Computed values

Crystal  Space group  Theory  Bulk modulus [GPa]
CdSr2O3  #164  r2SCAN  108
NbWRu6Si4  I4/mmm  SevenNet-l3i5 (machine-learned potential)  243
Ga5P4Sb  #119  GFN1-xTB (tight binding)  66
MgTl2SiS4  #121  PBEsol  35